crystal, system, functional, remark, result
gas-phase formation of WH₄Cl₂ and AlH₂Cl from WH₃Cl₃ and AlH₃ via ligand exchange, -, PBE0-D3(BJ)//ωB97X-D3(BJ), not checked against measurements, enthalpy of reaction at 298 K -53.0 kJ mol⁻¹
amorphous HfO₂ with a surface OH density of 6.7 nm⁻², "band of the bend of OH bonded to two Hf (the 4th highest in wavenumber of 4 such; one mode per cell) at the reacting site after the step O-H* + MoO2Cl2 → O-MoO2Cl* + HCl, cell covering 1.2 square nanometres", r²SCAN+rVV10, "not checked against measurements; one small patch, and a learned potential made the glass; the product may have lower forms", out-of-plane IR intensity per cell 4.5 km/mol
amorphous GaZnO_x (Ga/Zn = 5/1), "O atom (bonded to 2 Ga and 1 Zn; 3.50 Å from the defect) at interstitial H (charge -1; as H on metal; nearest metals Zn at 1.7 Å, Ga at 1.7 Å, Zn at 2.5 Å, Ga at 2.9 Å and Ga at 3.1 Å)", HSE06 on r²SCAN geometries, such values missed their lab check; a learned potential made the glass; usually not the lowest form at this charge, ¹⁷O QCC (C_Q) -5.54 MHz
amorphous In₂O₃ (a-In₂O₃), "In atom (bonded to 5 O; 3.91 Å from the defect) at interstitial H (charge -1; as H on metal; nearest metals In at 2.0 Å, In at 2.1 Å, In at 2.4 Å, In at 2.8 Å and In at 3.3 Å)", r2SCAN, "not checked against measurements; a learned potential made the glass; usually not the lowest form at this charge; without the cell's charged background, about 0.2 eV higher per unit of positive charge; with the core hole its sign may differ", initial-state In 1s binding energy relative to the average for indium in the defect-free film 0.41 eV; initial-state In 1s core-level binding energy shift relative to the same atom in the defect-free structure 0.06 eV